r²SCAN+rVV10 gives the reaction MgCp2 → Mg(C5H5)* + C5H5* (dissociative adsorption) on bare Si(100), with buckled dimers (p(2×2)) (1.18 nm² slab cell) (remark: not checked against measurements) an adsorption energy before reaction, E(adsorbed) − E(separated) of -1.11 eV, an energy change on going from the separated reactants to the product of -1.50 eV and a reaction energy at the most stable site found, from separated reactants to product of -2.14 eV.

RPBE//r²SCAN+rVV10 gives the etch step (*O)Si(OH)3 + H2O(g) → *OH + Si(OH)4(g) (H2O breaking the last Si-O back bond, with a neighbouring group of the surface as the proton's relay; once the site has reacted with 1 H2O) on (0001) face of alpha-quartz SiO2 bearing 9.7 geminal silanols per square nanometer (periodic slab with a lateral area of 1.44 nm²) (remark: not checked against measurements) an E_ads = E(surface + reactant) − E(surface) − E(reactant) of -0.28 eV, a ΔE (separated reactants → separated products) of -0.14 eV, a ΔE (separated reactants → adsorbed products) of -0.17 eV and an E_des of the gaseous product of 0.02 eV.